Calculated properties

When WBe2C2 (tungsten beryllium carbide) [P63/mmc] is calculated with r2SCAN, the bulk modulus K is 290 GPa.

We ran HSE06 on KBa2Nb2MoO9 [Cmcm] and found that its calculated band gap Eg is 1.29 eV.

When Rb3SbTe4 [R3c] (start: HSE06) is calculated with G₀W₀@HSE06 with spin-orbit coupling, the calculated band gap Eg is 2.00 eV.

When Mg3GeO5 [P63/mmc] is calculated with r2SCAN, the ΔHf is -2.37 eV atom⁻¹.

When the Hf-Nb-Fe compound Hf2NbFe [P4/nmm] is calculated with r2SCAN, the volume is 18.3 Å³/atom.

When alpha″-Fe8N is calculated with r2SCAN, the largest local moment is 3.02 Bohr magnetons, the magnetization is 2.43 T and the spin polarization ratio at the Fermi energy (absolute value) is 39 %. When Fe8N (I4/mmm) is measured, the ordered moment is 2.8 μB (α'', powder, for Fe, 298 K, average over Fe sites, approximate, neutron diffraction) and the saturation magnetisation is 2.3 T (α'', 4.2 K).

We ran r2SCAN+rVV10 on Ga5BiP4 (gallium bismuth phosphide) [P-3m1] and found that its ΔHf is -0.18 eV atom⁻¹.

When Sc2SiSe5 [Imm2] is calculated with r2SCAN+rVV10, the net spin moment is 0.00 μB/atom.

We ran r2SCAN+rVV10 on Sc4As2S3 [I4/mmm] and found that its net spin moment is 0.00 μB/atom.

When MgGa2O2 [P-3m1] is calculated with r2SCAN, the ρ is 4.80 g/cc, the ΔE vs. competing phases is 280 meV per atom, the cohesive energy (E_coh) is 4.24 eV atom⁻¹ and the DOS(EF) is 0.12 per eV per atom.

When vanadium monoxide (VO) [Pbcm] (transition: Néel) is calculated with HSE06 fit to orders, Monte Carlo (remark: from a model that lacks a coupling along its rows), the Néel temperature TN from a fit to HSE06 energies of magnetic orderings is 947 K.

When Cu3SiO5 [Cmmm] is calculated with r2SCAN, the largest local moment is 0.63 Bohr magnetons, the magnetization is 0.00 T and the energy advantage of parallel spin alignment over the best alternative arrangement is -33 meV per magnetic atom.

When Fe2ZrS7 (iron zirconium sulfide) [Pmn21] is calculated with r2SCAN+rVV10, the net spin moment is 0.00 μB/atom.

When WSi (tungsten silicide) [P4/nmm] is calculated with r2SCAN, the elastic shear modulus is 181 GPa and the modulus of elasticity is 440 GPa.

When Ti3Ag2Ge3 (titanium silver germanide) [P1] is calculated with r2SCAN, the ρ is 7.15 g/cc.

We ran HSE06 on calcium selenate (CaSeO4) [Pbcn] and found that its calculated smallest direct band-gap energy Eg,dir is 4.26 eV and its calculated SOC-corrected band gap is 4.25 eV.